Calculated properties

Compound & System & Functional & Remark & Fermi-referenced Ir 4f7/2 XPS binding energy calibrated to a single measured peak [eV] & Ir 4f7/2 chemical shift referenced to the substrate's own Ir 4f7/2 line [eV] \\
\hline
adsorbate-free Ir(111) & surface Ir atom (bonded to 9 Ir, and to Si of the adsorbate; level with the adsorbate-free surface's top heavy atom; one of 2 alike) beside reacted SiBr4 (split into Br2Si (on Ir) and 2 × Br (on Ir)), coverage 0.98 per nm² & RPBE ΔSCF on r2SCAN+rVV10 geometries & its lab check passed, but had no case like this; other products may be lower & 60.42 & -0.39 \\